Calculated properties

Formula	Symmetry	System	Functional	Result
(10-10) InY2 surface	P6_3/mmc, hexagonal	slab thickness = 4.6 Å	PBEsol	DOS within ~0.2 eV of E_F 1.211 states/eV per atom
2H-SnS2	-	atomically thin sheet, 4 ML	r2SCAN+D3(BJ)	directionally averaged hole effective mass (harmonic mean) 1.915 m0